Calculated properties

gaseous Mg(O2CH)2⁺, doublet, rearranged, cation of: bis(formato)magnesium; ωB97X-D3(BJ); Hirshfeld charge on Mg 0.92 e; Hirshfeld spin population on the Mg atom 0.00
bare β-Si3N4(0001), C atom (in C9H24HfN3; bonded to 3 H, N and Hf) of the adsorbed product of the step Hf(NEtMe)4 → Hf(NEtMe)3* + NEtMe*, coverage 0.67 per nm²; r²SCAN ΔSCF on r²SCAN+rVV10 geometries (remark: not checked against measurements; the surface is metastable, as it has a lower form; the product may have lower forms); C 1s core-electron binding energy (CEBE) relative to that of C with 3 H and one N as bonded neighbors in the free TEMAH molecule 1.95 eV; C 1s core-level shift in the initial-state approximation, referenced to C bonded to 3 H and one N in the free Hf(NEtMe)4 molecule 3.28 eV; C 1s final-state shift vs. C bonded to 3 H and N in TEMAHf vapor -1.33 eV
otherwise H-covered Si(001)-2×1, with one C atom as the first atom's partner in its dimer, reaction Cl* + H* → HCl(g) (recombinative desorption) at neighbouring atoms of two dimers in one row (Si-Cl and Si-H), 2.36 nm² cell; RPBE//r²SCAN+rVV10 (remark: r2SCAN+rVV10 missed its lab check on barriers; a state with two lone dangling bonds may have a lower, spin-polarized form; the saddle may be that of another motion); activation energy 2.87 eV; barrier for the back reaction of the adsorbed products 0.02 eV; energetic span δE, max(E_j − E_i) with state j after state i, desorption included 2.87 eV
Si, Vac_Si–In_Si center, lowest-energy configuration for each charge state; HSE06; donor level (+1/0) above E_v 0.39 eV; shift per unit pressure of the (+1/0) defect level measured from the valence band edge, E_T − E_V -3 meV/GPa; pressure coefficient of the (+1/0) transition level relative to the conduction band, as depth below the CBM -15 meV/GPa
amorphous Al2O3 network, reaction Al-O + CH3OH → Al-OCH3 + H-O of one molecule with one Al-O bond, one scissile bond of 2.08 Å selected for a low-lying transition state, with 5 O around the target Al and 3 Al around the leaving O, whose other bonds are at 88° and 125° to it; PBE0-D3(BJ) on r²SCAN+rVV10 geometries (remark: the same calculation in r2SCAN+rVV10 missed its lab check on reaction energies; a learned potential made the glass; other bonds change too; the search is unsure in glasses with a metal; the attacked bond doesn't fully break); ΔE_r with respect to the isolated gas molecule and the empty glass host (exothermic if < 0) 0.52 eV
gas-phase reaction TaI5 → TaI4 + I; a collision-limit estimate on CCSD(T)//PBE0-D3(BJ) (remark: not checked against measurements); log₁₀ of the upper-bound high-pressure-limit rate coefficient in s⁻¹ at 200 °C -2.9; log₁₀ of the upper-bound high-pressure-limit rate coefficient in s⁻¹ at 300 °C 0.6; log₁₀ of the upper-bound high-pressure-limit rate coefficient in s⁻¹ at 400 °C 3.0
isolated neutral Ba–Tl diatomic system, lowest state found, E(AB) − E(A) − E(B); scalar-relativistic LDA (remark: not checked against measurements); potential energy of interaction with the atoms 0.4 Å apart 9396.3 eV; potential energy of interaction with the atoms 0.45 Å apart 6601.2 eV; potential energy of interaction with the atoms 0.5 Å apart 4794.6 eV; potential energy of interaction with the atoms 0.6 Å apart 2661.3 eV; potential energy of interaction with the atoms 0.7 Å apart 1543.3 eV; potential energy of interaction with the atoms 0.8 Å apart 942.3 eV
the gas-phase ion-pair formation e⁻ + MoO2ClI → MoOClI⁺ + O⁻ + e⁻; B2GP-PLYP-D3(BJ)//ωB97X-D3(BJ) (remark: not checked against measurements); 0 K thermochemical limit for the reaction 13.65 eV